First-principles data

Janus 2H WSSe monolayer (no substrate) with substitutional N_S / dielectric-dependent range-separated hybrid r²SCAN / highest thermodynamically stable charge state: 1 e / lowest stable charge state: -1 e
bare ruthenium(0001), reaction [C4H9S]* + Ti(NMe2)4 → NMe2* + [C4H9S]Ti(NMe2)3 (Ti(NMe2)4 = tetrakis(dimethylamido)titanium) at a full inhibitor layer of butanethiol (bound by BuSH → C4H9S* + ½ H2; 5.7 per nm²), less one molecule per cell,, surface cell area 1.57 nm², p = 10 Pa / transition-state theory on rev-vdW-DF2//r²SCAN+rVV10 (remark: not checked against measurements; from a constrained structure, not a true saddle; with estimated vibrations) / log10(k/s⁻¹) from the adsorbed state at 250 °C: -33.3
the Hf adatom on Hf/Si-terminated C49 HfSi2(001), ideal cut / RPBE (remark: the same calculation in r2SCAN missed its lab check on pure metals' adatoms; its lowest form is Hf on Si's site plus Si adatom; a lower path may exist; uses lower magnetic states in which it wasn't relaxed; this ideal face wouldn't be stable in equilibrium) / migration energy along [100]: 1.01 eV / activation energy Q for [100] diffusion, formation plus migration, at exact stoichiometry and 300 °C: 3.08 eV / migration barrier along [100] relative to the lowest metastable state on the path: 0.84 eV / transition state energy E_TS along [100] with the unreconstructed defect as the energy zero: 0.95 eV / migration barrier across [100]: 2.96 eV / ΔE_f + ΔE_m for diffusive transport perpendicular to [100], stoichiometric crystal at 300 °C: 5.03 eV
cuprite (dicopper oxide), beryllium atom occupying a copper lattice site (BeCu), chemical potentials referenced to the elemental phases / r²SCAN with HSE06 band edges (remark: not checked against measurements) / energy of defect formation with the Fermi level at the gap centre: -1.55 eV / ground-state defect charge for E_F − E_V = E_g/2: 1 e
Si(001)–SiO2 interface model 2, Si atom (bonded to 1 H at 1.63 Å, 1 O at 1.64 Å and 2 Si at 2.35 Å; bonded to the added H; 2.8 Å into the Si from the interface) at a regular Si-Si bond with added H (charge +1; 1.9 Å into the Si from the interface) in a stack / PBEsol ΔSCF on HSE06 geometries (remark: atoms' shifts narrowly missed their lab check; one small model of the interface; the frozen core made Si's shifts 12% too large in test molecules) / ΔE_B(Si 2p) referenced to the mean E_B inside the Si without the defect: 1.84 eV / Si 2p initial-state shift with respect to the average binding energy in the interior of the silicon without the defect: 1.64 eV / contribution of final-state effects to ΔE_B(Si 2p), measured from the mean E_B inside the Si without the defect: 0.20 eV
gas-phase DEA channel Ta(NH2)5 + e⁻ → Ta(NH2)4⁻ + NH2 / B2GP-PLYP-D3(BJ)//ωB97X-D3(BJ) (remark: not checked against measurements) / thermodynamic energy threshold E_thr at 0 K: 3.82 eV
amorphous In-Ga-Zn-O (In:Ga:Zn = 1:3:2), O atom (bonded to 1 In and 2 Ga; 1.74 Å from the defect) at interstitial H (charge -1; as a hydroxyl; nearest metals Zn at 2.4 Å, In at 2.7 Å, In at 2.8 Å, Ga at 2.8 Å and Ga at 3.0 Å) / LAK on r²SCAN geometries (remark: such values missed their lab check; a learned potential made the glass; it may ionize in a larger cell; metals trap two of the electrons, and in HSE06 such forms are almost never as stable as charge +1; the sign means little, as η is near 1) / ¹⁷O quadrupole coupling C_Q (eQV_zz/h): -3.36 MHz
ferroelectric orthorhombic hafnium dioxide, arsenic atom occupying an oxygen lattice site (AsO), at the 4a Wyckoff position with 3 Hf + 1 O neighbours, average distance 2.21 Å / G₀W₀@r²SCAN + r²SCAN relaxation energies (remark: an unsure finite-size correction; the host's gap may be too narrow; not converged with the cell's size; not checked against measurements) / E(5+/3+) - E_VBM: 2.31 eV
an O vacancy near the interface of amorphous HfO2 on amorphous SiO2, 2.7 Å into the amorphous HfO2 from interface 1, at a site bonded to 3 Hf / r²SCAN (remark: one site in one model; includes a wider rearrangement of the stack; not converged with the cell's size; a lower structure may be missing; the same calculation in HSE06 missed its lab check) / E_t − E_v (+2/+1), a-HfO2: 3.29 eV
α-cristobalite SiO2(101) with 4.9 single silanols per nm², N atom (in C6H19AlHfN3O2; bonded to 2 C and Hf; one of 3 alike) of the adsorbed product of the step Al-O-H* + Hf(NMe2)4 → Al-O-Hf(NMe2)3* + HNMe2 (earlier: AlMe3 monomer binds at O-H and loses Me as CH4, then H2O replaces the grafted group's Me with OH, releasing CH4 (twice)), coverage 0.61 per nm² / PBEsol ΔSCF on r²SCAN+rVV10 geometries (remark: not checked against measurements; the product may have lower forms) / N 1s BE shift from N attached to 2 C and one Hf in TDMAHf vapor: 0.35 eV
amorphous In-Zn oxide (In:Zn = 2:1), In atom (bonded to 6 O; 2.57 Å from the defect) at interstitial H (charge -1; as a hydroxyl; nearest metals Zn at 2.2 Å, In at 2.6 Å, Zn at 2.9 Å, In at 3.1 Å and In at 3.1 Å) / HSE06 on r²SCAN geometries (remark: such values missed their lab check, which had only other elements; a learned potential made the glass; the structure isn't a minimum in HSE06; it may ionize in a larger cell; metals trap two of the electrons, and in HSE06 such forms are almost never as stable as charge +1; includes a lasting rearrangement of the glass; the sign means little, as η is near 1) / ¹¹⁵In quadrupolar coupling constant C_Q: -161 MHz
wurtzite zinc monoxide, indium–copper defect pair (InZn–CuZn), q = 0 / r²SCAN (remark: such values missed their lab check) / defect-induced change in the 1s binding energy of one oxygen atom 1.2 Å from the center of the defect (initial-state model, relative to the perfect crystal): 0.01 eV / defect-induced change in the 1s binding energy of one oxygen atom 2.0 Å from the center of the defect (initial-state model, relative to the perfect crystal): -0.34 eV / initial-state O 1s core-level binding-energy shift relative to the perfect crystal, averaged over 2 atoms 2.9 Å from the defect center: 0.40 eV / initial-state O 1s core-level binding-energy shift relative to the perfect crystal, averaged over 2 atoms 3.0 Å from the defect center: -0.17 eV / defect-induced change in the 1s binding energy of one oxygen atom 3.7 Å from the center of the defect (initial-state model, relative to the perfect crystal): 0.36 eV / defect-induced change in the 1s binding energy of one oxygen atom 4.4 Å from the center of the defect (initial-state model, relative to the perfect crystal): -0.07 eV
the gas-phase reaction SnCl3(OH) → SnCl3 + OH / a collision-limit estimate on r²SCAN-D4//PBE0-D3(BJ) (remark: not checked against measurements) / upper limit of log10 k∞ (k∞ in s⁻¹) at 200 °C: -20.1 / upper limit of log10 k∞ (k∞ in s⁻¹) at 300 °C: -13.6 / upper limit of log10 k∞ (k∞ in s⁻¹) at 400 °C: -9.0
bare copper(111), reaction HfCp2Cl2 → Hf(C5H5)2Cl* + Cl* (HfCp2Cl2 = dichlorobis(cyclopentadienyl)hafnium) at a full inhibitor layer of aniline (bound by aniline → C6H6N* + ½ H2; 5.4 per nm²), less one molecule per cell,, 1.48 nm² periodic slab model / optB88-vdW//r²SCAN+rVV10 (remark: not checked against measurements; a product has no bond to the surface, and might desorb; a surface atom is drawn up, over an unknown barrier) / final-state energy with products adsorbed, relative to reactants at infinite separation: 1.38 eV
short-circuited W(110)/Hf0.5Zr0.5O2(001)/W(110) capacitor with a polar Pca2_1 film, 8 cation planes thick, ordered alloy, bcc W strained to fit the film, abrupt single-domain model, polarization counted from cubic fluorite, with Ta in place of all the outermost cations and 1/2 O added for each outermost cation at its top interface, polarized toward the top interface / PBEsol on r²SCAN+rVV10 geometries (remark: not checked against measurements) / E_⊥ in the film (normal to the film plane, negative if opposing P): -1.8 MV/cm
amorphous InGaZnO4 (cooled at 3 K/ps), Zn atom (bonded to 4 O at 1.89 to 2.15 Å), defect-free, quenched sample 2 / r²SCAN (remark: such values missed their lab check; a learned potential made the glass) / electric quadrupole interaction constant C_Q(⁶⁷Zn): -31.6 MHz / asymmetry η_Q of the quadrupole coupling tensor: 0.84
elemental silicon-I, gold at a substitutional site (AuSi), charge 0, spin 1/2, about C1 symmetry, nucleus: Au with 4 Si at 2.38 to 2.44 Å, part of the defect, 2.44 Å from the atom with the most spin / r²SCAN on HSE06 geometries (remark: transition-metal guests' couplings missed their lab check; not the lowest state that a search found; the ground state is unsure; the orbital term is left out, and may be large) / ¹⁹⁷Au Fermi contact term a_iso: -44.5 MHz / ¹⁹⁷Au anisotropic hyperfine coupling b (A_∥ = a + 2b): -17.7 MHz
clean (111) surface of rhodium, C atom (in CH3; bonded to 3 H, and to 2 Rh of the surface) of reacted AlMe2Cl (split into CH3AlCl (on Rh) and CH3 (on Rh)), adsorbed at an areal density of 1.01/nm² / r²SCAN ΔSCF on r²SCAN+rVV10 geometries (remark: not checked against measurements; other products may be lower) / C 1s binding energy shift relative to C bonded to 3 H and Al in gas-phase AlMe2Cl, with the work function of the adsorbate-free surface added: -0.97 eV / initial-state part of the C 1s shift (relative to C bonded to 3 H and Al in gaseous AlMe2Cl, after adding the adsorbate-free surface's work function): 2.35 eV / final-state (screening) part of the C 1s shift (relative to C bonded to 3 H and Al in gaseous AlMe2Cl, after adding the adsorbate-free surface's work function): -3.32 eV
gaseous TaMe2⁺, triplet, cation of: dimethyltantalum / ωB97M-V//ωB97X-D3(BJ) (remark: the singlet is spin-contaminated, so the true gap is probably about twice this) / E(singlet) − E(triplet): 0.10 eV
OH-terminated a-MoO3 (4.1 OH/nm²) as a model for molybdenum native oxide, reaction O-[C6H11]* + MoCl5 → O-MoCl4* + [C6H11]Cl at a full inhibitor layer of 3-hexyne (bound by hexyne + H* → C6H11*; 2.7 per nm²), surface cell area 1.46 nm², p = 10 Pa / transition-state theory on rev-vdW-DF2//r²SCAN+rVV10 (remark: not checked against measurements; a structure isn't fully relaxed; from a constrained structure, not a true saddle; one patch of a glass that a learned potential made; with estimated vibrations) / log10 of net reaction events per site per second at 250 °C, disregarding competing reactions: -23.8 / log10 of net reaction events per site per second at 400 °C, disregarding competing reactions: -18.8 / log10 of net reaction events per site per second at 550 °C, disregarding competing reactions: -15.6
Ge–Si oxidation by H2O2(aq) in SiGe modeled as the GeHF2-SiH3 cluster, 1 M etchant, +3 explicit H2O, multi-step oxidation / LC-ωPBE-D3(BJ)/SMD//B3LYP-D4 (remark: this method missed its lab check) / free energy of the pre-reaction complex with respect to the isolated reactants at 25 °C: 25.4 kJ mol⁻¹ / relative Gibbs free energy of Int1 (bond unbroken, 25 °C, separated reactants = 0): 59.1 kJ mol⁻¹ / Gibbs free energy of the second intermediate (bond cleaved, nothing in its place) relative to the separated reactants at 25 °C: 58.7 kJ mol⁻¹ / Gibbs energy of the third transition state relative to the separated reactants (Ge-O forms, O-O breaks and H transfer, 25 °C): 126.2 kJ/mol / G(product complex) − G(separated reactants) at 25 °C: -429.9 kJ mol⁻¹
the gas-phase dissociative electron attachment e⁻ + InMe(OSiH3) → In(OSiH3) + CH3⁻ / CCSD(T)//ωB97X-D3(BJ) (remark: not checked against measurements) / thermodynamic energy threshold E_thr at 0 K: 0.43 eV
gas-phase DEA channel AlCl(NH2)2 + e⁻ → AlCl(NH2)⁻ + NH2 / ωB97M-V//ωB97X-D3(BJ) (remark: not checked against measurements) / thermodynamic energy threshold E_thr at 0 K: 2.87 eV
the reaction MoO(NH3)Cl3* → MoO(NH3)Cl2* + Cl* on Mo/N-terminated β-Mo2N(001) / RPBE//rev-vdW-DF2 / activation barrier relative to the adsorbed reactant: 0.56 eV